First-principles data

HSE12 gives rhombohedral BiCa2O6Os in R-3, #148 (remark: doubtful: the result may have an error that comes from the set-up or the analysis) a 50th-percentile optical transition energy of 7.335 eV.
HSE06 gives cubic CMgZn in F-43m, #216 a 50th-percentile optical transition energy of 5.655 eV.
PBEsol predicts that rhombohedral Fe3HfSb2Ti in R3m, #160 (on the lattice of HfTiFe3As2) has a 50th-percentile optical transition energy of 2.448 eV.
PBEsol gives monoclinic BiMgN4SbZn in Pc, #7 (+1% biaxial strain in the (001) plane) a 50th-percentile optical transition energy of 4.117 eV, an E_strain of 0.626 meV atom⁻¹ and a mean biaxial stress (tension positive) of 0.775 GPa.
mTASK gives tetragonal ClOSb in P4/nmm, #129 (on the lattice of SbOBr) a 50th-percentile optical transition energy of 7.057 eV.
PBEsol gives wolframite InNbO4 (+1.5% uniaxial strain along [010], other dimensions held) a 50th-percentile optical transition energy of 6.458 eV, an E_strain of 1.706 meV atom⁻¹ and a σ_uniaxial (tensile > 0) of 3.497 GPa.
AK13 predicts that double perovskite Ca2MgO6W has a 50th-percentile optical transition energy of 8.656 eV.
M06 gives orthorhombic CdPb3SSe3 in Imm2, #44 (Imm2 order with 50% unlike pairs) a 50th-percentile optical transition energy of 3.958 eV.
HSE06+BSE predicts that PtTl2F6 in P-3m1 has a 50th-percentile optical transition energy of 6.896 eV.
rev-vdW-DF2 gives orthorhombic OPb a 50th-percentile optical transition energy of 4.649 eV.
mTASK gives rhombohedral Pb5STe4 in R-3m, #166 a 50th-percentile optical transition energy of 3.133 eV.
HSE06+BSE predicts that rhombohedral CaF6Si in R-3, #148 (+1% uniaxial strain along [0001]) has a 50th-percentile optical transition energy of 13.44 eV.